Calculated properties

| Crystal | Theory | Remark | Specific heat capacity in the harmonic approximation at 100 K [J/g·K] | Specific heat capacity in the harmonic approximation at 150 K [J/g·K] | Specific heat capacity in the harmonic approximation at 200 K [J/g·K] | Specific heat capacity in the harmonic approximation at 250 K [J/g·K] | Specific heat capacity in the harmonic approximation at room temperature [J/g·K] | Specific heat capacity in the harmonic approximation at 400 K [J/g·K] |
|---|---|---|---|---|---|---|---|---|
| amorphous Al56Zr26Hf18 oxynitride with 50% N | r²SCAN+rVV10 | a learned potential made the glass | 0.153 | 0.249 | 0.331 | 0.396 | 0.447 | 0.515 |